Simulation summary

* SrCaF2 (R-3m): SevenNet-l3i5 (machine-learned potential) shear modulus (Hill average) 23.00 GPa, Young's modulus (Hill average) 56.54 GPa, elastic constant C11 78.22 GPa, elastic constant C12 25.91 GPa, elastic constant C13 14.31 GPa, elastic constant C33 55.03 GPa
* trigonal Ga2Zn4Ca5Sr (P3m1): MACE-MPA-0 (machine-learned potential) shear modulus (Hill average) 22.17 GPa, Young's modulus (Hill average) 53.25 GPa, highest zone-centre vibration of the computed cell 165.4 cm⁻¹, energy of mixing from Ca3Zn2Ga and Sr3Zn2Ga in the P-3m1 structure 8.676 meV/atom, Poisson's ratio (Hill average) 0.201, longitudinal speed of sound in a polycrystal 4.007 km/s